Formula & Symmetry & Theory & Result \\
\hline
C26H26Br2N4O2 & P-1 & r²SCAN+rVV10 & electrons per atom (filled shells, N 2p) 3.4; band centre from the valence band top (filled shells, N 2p) -4.87 eV; electrons per atom (filled shells, Br 4p) 5.0; band centre from the valence band top (filled shells, Br 4p) -2.56 eV \\
orthorhombic CaRuZn3 & Cmcm, No. 63 & DFT-r2SCAN & permittivity at 633 nm (ε1) -4.9; permittivity at 633 nm (ε2) 20 \\
monoclinic C10H10ClN3O2S & Cc, No. 9 & r²SCAN+rVV10 & electron density of states mass 8.7 m_e; effective density of conduction states at 300 K 6.4e+20 per cm³; distance to the next conduction band 0.00 eV; hole mass 6.1 m_e; hole density of states mass 5.0 m_e; effective density of valence states at 300 K 2.8e+20 per cm³ \\
tetragonal La5Al2Sn & I4/mcm, No. 140 & DFT-r2SCAN & magnetisation 0.007 T; spin polarisation at Fermi level -22 % \\